FeB-type HfSi(100) (Pnma), film 13.6 angstroms in thickness by DFT (LDA) (remark: doubtful: it includes the strain energy of another functional's geometry) => surface energy σ 2.87 J/m^2
YInN2 (P4/nmm) by SevenNet-0 (machine-learned potential) => cell volume per atom 13.9 Å³/atom
MgSn5O6 (Cm) by PBE+D3(BJ) => cell length a 10.83 angstrom, cell length b 5.431 angstrom, lattice constant c 7.182 angstrom
GaAl2P3(11-20) (P3m1), film 7.8 angstroms in thickness by WC (remark: doubtful: it includes the strain energy of another functional's geometry) => surface energy σ 0.93 J/m^2
SrAuSi3 (I4mm), neutral Si vacancy (V(Si)) (5-fold site), 25-atom simulation cell by RPBE => DOS near E_F (about ±0.4 eV) 0.272 states/eV per atom
Mo2WO9 (Cmmm) by DFT-PBE => average bond length from Mo to its 6 closest atoms 1.911 angstrom
3C-SiC(110) (F-43m), slab thickness 13.9 Å, H-passivated by vdW-DF (remark: doubtful: it includes the strain energy of another functional's geometry) => excess energy per unit surface area vs. the bulk and free H2 molecules -0.053 J/m^2
SrPbTi2O6 (Fm-3m) by DFT-r2SCAN (remark: doubtful: the cell and its end members may not have kept one structure) => ΔE_mix vs. Pm-3m SrTiO3 and Pm-3m PbTiO3 -0.505 meV per atom
InSbSe3 (R3m) by MS2 (remark: doubtful: it includes the strain energy of another functional's geometry) => ΔE_f -0.38 eV/atom
AgLi5AlSn (R3m) by revTPSS => DOS near E_F (about ±0.4 eV) 0.325 states/eV per atom
Sc2BiSbSe4Te2 (Cm) by PBE+D3(BJ) => cell volume per atom 26.5 Å³/atom
HgSO4, Ga replacing Hg (Ga(Hg)) in a sheet, 1 out of 4 by HSE06@PBE (remark: doubtful) => E_vac − E_CBM 5.62 eV